First-principles data

Within ωB97X-D3(BJ), the HfF₄···CH₃OH precursor complex on the gas-phase protolysis pathway to Hf(CH₃O)F₃ + HF (singlet) is found to have an entropy relative to the separated reactants at 298 K and 1 bar of -132.3 J/(mol K) and a net charge of the first reactant fragment from Hirshfeld population analysis of -0.26 e. Within r2SCAN+rVV10, NH2 adsorbed on amorphous Si3N4 with 4.3 NH2 and 4.3 NH per nm² (coverage 0.86 per nm², intact) (remark: one small patch, and a learned potential made the glass; the surface is metastable, as it has a lower form; a bond of the surface opens) is found to have a sum of the net atomic Bader charges over the adsorbate of -0.80 e, a vacuum level shift upon adsorption of -0.05 eV and a modulus of the adsorbate's Hirshfeld-projected spin magnetic moment of 0.00 μ_B. Within ωB97X-D3(BJ), the transition state of the gas-phase oxygen transfer WOCl4 + CO → WCl4 + CO2 (singlet path) is found to have a magnitude of ν_imag of 523 1/cm, a r(W–C) for the extra bond linking the two reactants of 2.04 Å, a MBO(W–C) for the additional bond between reactants 1 and 2 of 0.83 and a net charge of the first reactant fragment from Hirshfeld population analysis of -0.03 e. Within PBEsol, a single Ru adatom at an A step (with a square microfacet) of Ir(111) (remark: functionals disagree on its spin) is found to have a step attachment energy at the ascending step edge, relative to the terrace (negative if bound to the step) of -1.579 eV. Within HSE06 on r2SCAN geometries, an O atom (bonded to 2 In and 1 Ga; 3.84 Å from the defect) at an O vacancy holding one H (charge +1; as H on metal; the missing O was bonded to 2 In and 2 Zn; nearest metals In at 1.9 Å, In at 2.4 Å, Zn at 2.8 Å, Zn at 2.8 Å and Zn at 3.0 Å) in InGaZnO₄ (amorphous, quench rate = 270 K/ps) (remark: such values missed their lab check; a learned potential made the glass) is found to have a ¹⁷O quadrupole coupling C_Q (eQV_zz/h) of 4.39 MHz. Within ωB97M-V/C-PCM//B3LYP-D4, the reaction of the OH⁻ anion with GeCl(OH)₂–OGeH₃ (model compound for GeO₂) that cleaves the Ge–O linkage in water (3 further explicit waters, etchant at 1 mol/L, an alternative to the lowest path found, associative path) (remark: this method missed its lab check) is found to have an effective activation Gibbs energy at 25 °C (maximum rise above the lowest preceding minimum, reactants included) of 76.1 kJ/mol. One N2 molecule in borophosphosilicate glass (Si₂₈B₆P₄O₇₅, B:P:Si = 3:2:14) (at one cell's lowest site, centred 3.05 Å from the nearest atom of the undisturbed glass, closest contact N to O 2.91 Å, at rest) was studied in r2SCAN+rVV10 (remark: the glass is a bond-switching model), where its sum of the net Bader charges of the molecule's atoms equals -0.01 e, its guest molecule bond length equals 1.112 Å, its maximum displacement magnitude among the glass matrix atoms equals 0.06 Å and its strain energy of the glass network equals 0.01 eV. the gas-phase ion-pair formation e⁻ + GeMe2(vinyl) → GeMe(vinyl)⁺ + CH3⁻ + e⁻ was studied in ωB97M-V//ωB97X-D3(BJ) (remark: not checked against measurements), where its 0 K thermochemical threshold energy equals 9.73 eV. Within r2SCAN-D4//ωB97X-D3(BJ), gaseous Nb(NH2)4⁻ (triplet, anion of: tetraamidoniobium) (remark: a ground state's spin is unsure; the ion is at best metastable) is found to have an electronic energy difference (singlet minus triplet) of 0.08 eV. Within one-shot HSE06 on r2SCAN+rVV10 orbitals and geometries, a free-standing (001) film of 2 cation layers cut from non-polar orthorhombic (Pbcn) HfO2 (indexed on a 4.9 × 5.7 × 5.2 Å cell, bare) (remark: not checked against measurements; the film left that phase as it relaxed, and what it became depends on the search) is found to have a surface excess energy per unit area relative to the parent crystal, averaged over both sides of 1.333 J/m^2 and a ΔE vs. bulk monoclinic (P21/c) of 1228.7 meV per cation. Within rev-vdW-DF2, a bilayer of WSSe (Se-W-S from the bottom) on WSe2 midway between AbA BaB and AbA CbC stacking (sites lettered from the bottom, anions in capitals, strained to a common lattice) (remark: not checked against measurements; sensitive to the choice of valence shells) is found to have a relative stacking energy (AbA BaB set to zero) of 27.21 meV per unit cell and a perpendicular distance between facing atomic planes of neighbouring layers of 3.355 Å. Within harmonic transition-state theory on RPBE//rev-vdW-DF2, the reaction CH3CH2I* → CH3CHI* + H* on Rh(111) (remark: only an estimate, as no saddle converged; further bonds break past the saddle) is found to have a log10(k_1/s⁻¹), forward step, T = 200 °C of -3.0, a log10(k_1/s⁻¹), forward step, T = 300 °C of -0.1, a log10(k_1/s⁻¹), forward step, T = 400 °C of 1.9 and a log10 of the fraction of gas-phase collisions with the surface that lead to reaction at 300 °C of -14.0. Within RPBE//rev-vdW-DF2, the reaction CCCC* → 2 C2* on Al/Rh-terminated RhAl(110) (remark: not checked against measurements) is found to have a reaction energy relative to isolated adsorbed species, without coadsorbate interactions of -0.43 eV. Within HSE06, bismuth atom replacing tin in a free-standing 1T-SnS₂ monolayer (remark: the defect holds the carrier little better than the perfect sheet does; such values missed their lab check) is found to have a (+/2+) defect level above the top of the valence band of -0.29 eV, a (+/2+) defect level below the bottom of the conduction band of 2.82 eV and a Fermi-level position of the +2/+1 charge-state transition, with the vacuum level as zero of -7.74 eV. Mg in place of one Al atom in the top plane of the Al/Sc-terminated Al3Sc(111) surface was studied in RPBE on rescaled rev-vdW-DF2 geometries (remark: the same calculation in rev-vdW-DF2 missed its lab check on pure metals), where its ΔE_sub (Mg from Mg(s), Al to Al(s)) equals 0.40 eV and its E_seg (vs. equivalent site 4.9 Å deep, negative when this site is preferred) equals -0.16 eV. Within rev-vdW-DF2, CH₂CH_ads on nickel (111) (remark: this method missed its lab check) is found to have a formation energy relative to CH₄(g) and H₂(g) of 1.82 eV.